Within DFT (LDA), a (010) slab of Zr2PtGe in P21/m, #11 (d_slab = 5.9 Å) is found to have an average DOS within approximately ±0.2 eV of the Fermi level of 0.919 states/eV per atom.
A (11-20) slab of LaRu in P63/mmc, #194 (d_slab = 7.3 Å) was studied in SOGGA, where its average DOS within approximately ±0.2 eV of the Fermi level equals 0.730 states/eV per atom.
Within DFT-HSE06, In2Ga2N3As in Cm, #8 is found to have an average DOS within approximately ±0.2 eV of the Fermi level of 0.091 states/eV per atom.
Within DFT-r2SCAN, a (010) slab of BaIn2Ga in Amm2, #38 (d_slab = 5.0 Å) is found to have an average DOS within approximately ±0.2 eV of the Fermi level of 0.565 states/eV per atom.
A (010) slab of V3Mo in Immm, #71 (d_slab = 12.8 Å) was studied in r2SCAN+rVV10, where its average DOS within approximately ±0.2 eV of the Fermi level equals 1.359 states/eV per atom.
A (11-20) slab of Mn4AuC2As in P-6m2, #187 (d_slab = 4.4 Å) was studied in DFT-r2SCAN, where its average DOS within approximately ±0.2 eV of the Fermi level equals 0.368 states/eV per atom, its spin polarization near the Fermi level equals -22.32 % and its maximum local spin moment equals 3.244 μ_B.
Within DFT-PBEsol, a (010) slab of Ni3Sn2Sb2 in Cm, #8 (d_slab = 6.0 Å) is found to have an average DOS within approximately ±0.2 eV of the Fermi level of 0.611 states/eV per atom.
Within DFT-PBEsol, a (010) slab of La2Fe2Al2C in C2/m, #12 (d_slab = 8.4 Å) is found to have an average DOS within approximately ±0.2 eV of the Fermi level of 0.977 states/eV per atom.
Within HSEsol, a (110) slab of Hf2CuGe in P21/m, #11 (d_slab = 9.0 Å) is found to have an average DOS within approximately ±0.2 eV of the Fermi level of 0.760 states/eV per atom.
Within WC, the (100) surface of Ta3Al2 in P4/mbm (10.4 Å film) is found to have an average DOS within approximately ±0.2 eV of the Fermi level of 0.719 states/eV per atom.
Within DFT-HSE06, a (100) slab of Fe3Al in I4/mmm, #139 (d_slab = 10.0 Å) (remark: doubtful: the run may have ended in a false, metastable or unconverged electronic or spin state) is found to have an average DOS within approximately ±0.2 eV of the Fermi level of 0.263 states/eV per atom and a spin polarization near the Fermi level of -20.23 %.
A (010) slab of Sc4FeGa in C2/c, #15 (d_slab = 11.5 Å) was studied in DFT-r2SCAN, where its average DOS within approximately ±0.2 eV of the Fermi level equals 0.878 states/eV per atom.
Within DFT-r2SCAN, the (100) surface of Y4SiSe3 in I4/mmm (8.6 Å film) (remark: doubtful) is found to have an average DOS within approximately ±0.2 eV of the Fermi level of 0.314 states/eV per atom.
A (001) film of ScPdIn2 (thickness ≈ 11 Å, indices referred to the ordered cell, Sn substituted for the outermost In) was studied in DFT-PBEsol, where its average DOS within approximately ±0.2 eV of the Fermi level equals 0.810 states/eV per atom.
A (110) slab of ScTiIrNi in F-43m, #216 (d_slab = 10.9 Å) was studied in r2SCAN+rVV10, where its average DOS within approximately ±0.2 eV of the Fermi level equals 0.735 states/eV per atom.
Within DFT-HSE06, a (10-10) film of RuZn2Si (~10 Å thick, indexed on the ordered crystal's axes) (remark: doubtful) is found to have an average DOS within approximately ±0.2 eV of the Fermi level of 0.343 states/eV per atom.
Within BLYP, the (0001) surface of AgCu8 in R-3 (6.3 Å film) is found to have an average DOS within approximately ±0.2 eV of the Fermi level of 0.270 states/eV per atom.
Within DFT-PBEsol, Ti6O in Cmmm, #65 is found to have an average DOS within approximately ±0.2 eV of the Fermi level of 0.750 states/eV per atom.
Within optB86b-vdW, the (110) surface of CrMnAl2 in P4mm (8.2 Å film) is found to have an average DOS within approximately ±0.2 eV of the Fermi level of 0.557 states/eV per atom.
Within DFT-PBEsol, Mg3Y3AgZn2 in P-62m, #189 is found to have an average DOS within approximately ±0.2 eV of the Fermi level of 0.909 states/eV per atom, a Voigt–Reuss–Hill shear modulus of 26.71 GPa, a Young's modulus E in the Hill approximation of 69.96 GPa, an elastic stiffness coefficient c11 of 93.00 GPa, an elastic stiffness coefficient c12 of 35.44 GPa and an elastic stiffness coefficient c13 of 55.98 GPa.
Within optPBE-vdW, LaNiCuSi2 in P4/nmm, #129 is found to have an average DOS within approximately ±0.2 eV of the Fermi level of 0.400 states/eV per atom.
SrMg3Cu in P21/m, #11 was studied in DFT-HSE06, where its average DOS within approximately ±0.2 eV of the Fermi level equals 0.450 states/eV per atom.
A (100) film of InBiS2 (thickness ≈ 12 Å, indices referred to the ordered cell, Se substituted for the outermost S) was studied in DFT-HSE06, where its average DOS within approximately ±0.2 eV of the Fermi level equals 0.085 states/eV per atom.
Within DFT-PBEsol, IrCuAl2 in Cmme, #67 is found to have an average DOS within approximately ±0.2 eV of the Fermi level of 0.082 states/eV per atom.
Within MS-PBEl, a (110) slab of Ti2NbIn in Fm-3m, #225 (d_slab = 4.6 Å) is found to have an average DOS within approximately ±0.2 eV of the Fermi level of 1.342 states/eV per atom.
A (100) slab of BaPt4Si4 in I4/m, #87 (d_slab = 4.2 Å) was studied in DFT-PBEsol, where its average DOS within approximately ±0.2 eV of the Fermi level equals 0.598 states/eV per atom.
Within DFT-r2SCAN, a (110) film of YScCu (thickness ≈ 12 Å, indices referred to the ordered cell, Zn substituted for the outermost Cu) is found to have an average DOS within approximately ±0.2 eV of the Fermi level of 1.292 states/eV per atom.
Within DFT-HSE06, Sc4PtIn3 in P4/mmm, #123 is found to have an average DOS within approximately ±0.2 eV of the Fermi level of 0.516 states/eV per atom.
A (010) slab of BaIn4Sb2 in C2/m, #12 (d_slab = 10.2 Å) was studied in DFT-r2SCAN, where its average DOS within approximately ±0.2 eV of the Fermi level equals 0.334 states/eV per atom.
Within DFT-r2SCAN, a (001) slab of HfNb2Sb in Cmcm, #63 (d_slab = 3.6 Å) is found to have an average DOS within approximately ±0.2 eV of the Fermi level of 1.142 states/eV per atom.
Within DFT-r2SCAN, a (101) slab of NiCu4 in I4/mmm, #139 (d_slab = 5.0 Å) is found to have an average DOS within approximately ±0.2 eV of the Fermi level of 0.675 states/eV per atom.
The (100) surface of V7Mo2 in C2/m (9.0 Å film) was studied in DFT-HSE06, where its average DOS within approximately ±0.2 eV of the Fermi level equals 0.712 states/eV per atom.